Simulation summary

formula	symmetry	case	functional	remark	surface energy σ [J/m²]
monoclinic InAl3AsSb3(010)	Cm, no. 8	d_slab = 6.5 Å	PET-OMAD-S (machine-learned potential)	-	0.56
hexagonal Sr2RuGa3(10-10)	P63/mmc, no. 194	d_slab = 14.9 Å	HSE	doubtful: it includes the strain energy of another functional's geometry	0.68
tetragonal V4Al5(001)	I4/mmm, no. 139	d_slab = 3.5 Å	r²SCAN	-	2.02
FeCoPt4Ni2	I4/mmm	(100) surface, 7.6 Å film	GGA-PBEsol	-	2.52
tetragonal Ca2BiAs(110)	P4/mmm, no. 123	d_slab = 5.0 Å	r2SCAN+SOC	-	0.46
L21 MnCo2Al(110)	-	d_slab = 6.0 Å	GGA-PBEsol	-	2.72
tetragonal Sc2Cu2In(100)	P4/mbm, no. 127	d_slab = 10.7 Å	GGA-PBEsol	-	1.65
cubic TiMnFeAl(110)	F-43m, no. 216	d_slab = 8.2 Å	GGA-PBEsol	doubtful	2.50
CrIr2	P-62m	(10-10) surface, 6.2 Å film	PET-OMat-S (machine-learned potential)	-	2.58
hexagonal CaVB4(11-20)	P6/mmm, no. 191	d_slab = 4.5 Å	GGA-PBEsol	-	2.64
orthorhombic VFePt2(100)	Pmmn, no. 59	d_slab = 8.6 Å	SevenNet-l3i5 (machine-learned potential)	-	1.64
orthorhombic Bi2S2Se(010)	Immm, no. 71	d_slab = 11.1 Å	LDA	doubtful: it includes the strain energy of another functional's geometry	0.26
monoclinic InGa4AlSb6(010)	Cm, no. 8	d_slab = 19.6 Å	r2SCAN+D4	-	0.56
monoclinic Y6SiTe3S2(010)	C2/m, no. 12	d_slab = 12.2 Å	r²SCAN	-	0.88
SrAg3Ga2	C2/m	(110) surface, 12.4 Å film	HSE12s	doubtful: it includes the strain energy of another functional's geometry	0.82
TaCo8	I4/mmm	(101) surface, 9.6 Å film	GGA-PBEsol	-	3.01
rhombohedral CaNbO3(11-20)	R3c, no. 161	d_slab = 11.1 Å	r2SCAN+D3(BJ)-ATM	-	1.47
monoclinic CuSnBiTe3(010)	P21/m, no. 11	d_slab = 8.5 Å	vdW-DF2	doubtful: it includes the strain energy of another functional's geometry	0.22
Pt2GeSn	Pmmn	(100) surface, 11.9 Å film	GGA-PBEsol	-	1.16
La3RhAl3Ge2	P-62m	(10-10) surface, 18.7 Å film	GGA-PBEsol	-	1.10
orthorhombic Ba2IrPdIn4(010)	Amm2, no. 38	d_slab = 11.3 Å	r2SCAN+SOC	doubtful: it includes the strain energy of another functional's geometry	0.90
Sc2Pd2Ge	C2/c	(110) surface, 9.5 Å film	GGA-PBEsol	-	1.64
hexagonal Ta2BP(11-20)	P63/mmc, no. 194	d_slab = 8.3 Å	GGA-PBEsol	-	3.41
cubic BaPdSn(001)	P213, no. 198	d_slab = 3.5 Å	GGA-PBEsol	-	0.80
trigonal SrMgIrO6(11-20)	P312, no. 149	d_slab = 10.4 Å	GGA-PBEsol	-	0.56
monoclinic Sr5Ca2(001)	C2/m, no. 12	d_slab = 9.1 Å	rev-vdW-DF2	doubtful: it includes the strain energy of another functional's geometry	0.48
ZnGeO3 ilmenite(10-11)	-	d_slab = 12.4 Å	HSE	-	1.38
monoclinic Fe2Ni5(100)	C2/c, no. 15	d_slab = 10.9 Å	HSE12s	doubtful: it includes the strain energy of another functional's geometry	1.64
orthorhombic InGa2N2As(100)	Imm2, no. 44	d_slab = 3.4 Å	MS-B86bl	doubtful: it includes the strain energy of another functional's geometry	0.32
Ca2PtAu	P4/mmm	(110) surface, 9.9 Å film	r²SCAN	-	0.76
rhombohedral Ba2MgAu6Si(10-10)	R-3m, no. 166	d_slab = 7.8 Å	HSE	doubtful: it includes the strain energy of another functional's geometry	0.60
trigonal NiBiTe(11-20)	P3m1, no. 156	d_slab = 4.0 Å	SG4	doubtful: it includes the strain energy of another functional's geometry	0.60